{"formula": "Rh(acac)3* → Rh(CH3C(O)CHC(CH2)O)(acac)2* + H* on CH3-modified Rh(211) (CH3 coverage 0.6 nm⁻²)", "case": "1.78 nm² cell, acac: acetylacetonate", "xc": "harmonic transition-state theory on rev-vdW-DF2", "remark": "this method missed its lab check on clean surfaces' barriers; may be too fast, as any rise to the separated fragments isn't counted", "log10(k_f/s⁻¹) at 200 °C": 8.8, "log10(k_f/s⁻¹) at 300 °C": 9.3, "log10(k_f/s⁻¹) at 400 °C": 9.6}
{"formula": "the reaction Mo(C6H6)2* → Mo(C6H6)* + C6H6* on Mo(110) precovered with 9.1 NH per nm²", "case": "1.75 nm² cell", "xc": "harmonic transition-state theory on RPBE//rev-vdW-DF2", "remark": "the layer rearranges into a higher form than its reference, and a lower one may exist; the layer has a lower arrangement that the search missed; the barrier may be too high, as the path starts above the reactants' lowest state; the saddle has no imaginary mode on a rigid slab; DFT didn't follow the whole path; may be too fast, as any rise to the separated fragments isn't counted; the reactant is unbound in this method, so this means little", "log10(k_f/s⁻¹) at 200 °C": -1.4, "log10(k_f/s⁻¹) at 300 °C": 1.0, "log10(k_f/s⁻¹) at 400 °C": 2.6}